| crystal | space group | system | functional | remark | specific residual resistivity (dilute limit) [μΩ cm per at.%] |
|---|---|---|---|---|---|
| triniobium aluminide | Pm-3n | rearranged defect originating from C_Nb | LAK + defect scattering theory | not checked against measurements; the lattice has imaginary phonons in one or more functionals; may not be converged with the cell's size; a host atom left its site as it relaxed; may depend on the cell's size | 64.6 |